DFT results

We ran LAK on r2SCAN geometries on a Ga atom (bonded to 4 O; 3.98 Å from the defect) at interstitial H (charge -1; as H on metal; nearest metals Zn at 1.7 Å, In at 2.2 Å, In at 2.2 Å, Ga at 2.9 Å and In at 3.3 Å) in amorphous InGaZnO₄ with a low mass density of 4.75 g cm⁻³ (remark: such values missed their lab check; a learned potential made the glass; usually not the lowest form at this charge; includes a lasting rearrangement of the glass) and found that its ⁷¹Ga quadrupole coupling C_Q (eQV_zz/h) is 22.2 MHz.